Simulation summary

At the HSE06-D3(BJ)//r2SCAN+rVV10 level, the reaction MoH2(C5H5)* + H2 → MoH3(C5H5)* + H* (with that H on an atom that held the fragment) on amorphous Si3N4 with 4.3 NH2 and 4.3 NH per nm², carrying the product of N-H* + MoCp2H2 → N-MoH2(C5H5)* + CpH (1.16 nm² cell) (remark: not checked against measurements; its edge-sharing tetrahedra may be unusually reactive; one patch of a glass that a learned potential made; the slab has a lower form) shows a TS energy relative to separated reactants of 0.52 eV and a reaction energy from the separated reactants to the adsorbed products of -0.16 eV.

At the rev-vdW-DF2//r2SCAN+rVV10 level, the reaction O-[C3H9Si]* + Ni(dmap)2 → O-Ni(dmap)* + [C3H9Si]dmap (Ni(dmap)2 = bis(1-dimethylamino-2-propoxo)nickel) at a full inhibitor layer of (dimethylamino)trimethylsilane (bound by SiMe3(NMe2) + H* → SiC3H9* + C2H7N; 2.8 per nm²), less one molecule per cell, on amorphous SiO$_{2}$ with 4.1 OH/nm² (1.45 nm² cell) (remark: not checked against measurements; one patch of a glass that a learned potential made; the slab has a lower form) shows a TS energy relative to separated reactants of 2.10 eV, an activation energy from the adsorbed state of 2.89 eV and an energy of the separated products relative to the separated reactants of 1.69 eV.

According to RPBE//r2SCAN+rVV10, the reaction Ni(dmap)2 → C10H23N2NiO2* + H* (by C-H scission; Ni(dmap)2 = bis(1-dimethylamino-2-propoxo)nickel) on bare Ru(0001) surface (1.57 nm² cell) (remark: r2SCAN+rVV10 missed its lab check on barriers) has a TS energy relative to separated reactants of 0.84 eV.

At the r2SCAN+rVV10 level, the reaction MoF6 → MoF5* + F* at a full inhibitor layer of butanal (bound by butanal → C4H7O* + ½ H2; 4.0 per nm²), less one molecule per cell, on bare W(110) surface (1.48 nm² cell) (remark: not checked against measurements) shows a TS energy relative to separated reactants of -3.47 eV, an activation energy from the adsorbed state of 0.01 eV, a transition-state energy difference between the inhibited and uninhibited surfaces (inhibited − uninhibited, each at its best site) of -0.23 eV and a reaction energy from the separated reactants to the adsorbed products of -3.58 eV.